Task: estimate the HSE06 on r2SCAN geometries result for an O atom (bonded to 2 In and 1 Ga; 2.51 Å from the defect) at an O vacancy (charge +2; the missing O was bonded to 2 In and 1 Zn; nearest metals Zn at 1.9 Å, In at 1.9 Å, In at 2.3 Å, In at 3.1 Å and In at 3.2 Å) in amorphous In-Ga-Zn oxide (In:Ga:Zn = 4:1:1) (remark: such values missed their lab check; a learned potential made the glass).
Answer: ¹⁷O C_Q 5.50 MHz

Q: What does r2SCAN give for an O atom (bonded to 3 In and 1 Zn; 3.86 Å from the defect) at an O vacancy (charge 0; the missing O was bonded to 2 In, 1 Ga and 1 Zn; nearest metals In at 1.7 Å, In at 1.9 Å, Zn at 2.6 Å, Ga at 3.2 Å and Ga at 3.3 Å) in amorphous In-Ga-Zn oxide (In:Ga:Zn = 5:1:3) (remark: such values missed their lab check; a learned potential made the glass; the sign means little, as η is near 1)?
A: The ¹⁷O C_Q is -3.43 MHz and the asymmetry parameter of the nuclear quadrupole interaction is 0.96.

Q: What does HSE06 on r2SCAN geometries give for an O atom (bonded to 3 In and 1 Zn; 2.86 Å from the defect) at interstitial H (charge +1; as a hydroxyl; nearest metals Zn at 2.3 Å, Zn at 2.4 Å, Zn at 2.5 Å, In at 2.6 Å and Zn at 2.7 Å) in a-In-Zn-O (cation ratio In:Zn = 1:2) (remark: such values missed their lab check; a learned potential made the glass; includes a lasting rearrangement of the glass)?
A: The ¹⁷O C_Q is -2.70 MHz.

Task: estimate the HSE06 on r2SCAN geometries result for an O atom (bonded to 2 In and 2 Zn; 2.82 Å from the defect) at interstitial H (charge -1; as H on metal; nearest metals Zn at 1.7 Å, Zn at 1.7 Å, Zn at 2.1 Å, In at 3.4 Å and Zn at 3.5 Å) in a-In-Zn-O (cation ratio In:Zn = 1:1) (remark: such values missed their lab check; a learned potential made the glass; usually not the lowest form at this charge; includes a lasting rearrangement of the glass; the sign means little, as η is near 1).
Answer: ¹⁷O C_Q 1.73 MHz